Simulation summary

| Crystal | Space group | Theory | Result |
|---|---|---|---|
| Pt2PdSi | Cmcm | r²SCAN | bulk modulus 219 GPa |
| TiTaNi | Fmmm, #69 | r²SCAN | local magnetic moment on Ti 0.14 μB; local magnetic moment on Ta -0.04 μB |
| SrCuSbSe3 | P21/m, #11 | HSE06 | calculated smallest valence-to-conduction band separation at the same k-point 1.44 eV; calculated fundamental gap including spin–orbit effects 1.29 eV; calculated lowest direct energy gap with spin–orbit effects 1.32 eV |
| C14H13BrN2PdS | P-1, #2 | r2SCAN+rVV10 | average Bader volume per N atom 11.8 Å^3; average Bader volume per H atom 6.8 Å^3; average Bader volume per Pd atom 21.2 Å^3; average Bader volume per C atom 10.2 Å^3; average Bader volume per S atom 20.5 Å^3; average Bader volume per Br atom 38.5 Å^3 |